* Ca2PbBr6, neutral missing Br atom (v_{Br}) (next to 1 Ca and 2 Pb) in a sheet, supercell size: 27 atoms: r2SCAN+rVV10 total magnetization of the cell 1 Bohr magnetons, maximum spin magnetic moment on a single atom 0.184 Bohr magnetons